DFT results

When Hf$_{2}$SnS$_{4}$TeSe [Cm] is calculated with vdW-DF-C09, the DOS near E$_{F}$ (about ±0.4 eV) is 0.193 states/eV per atom.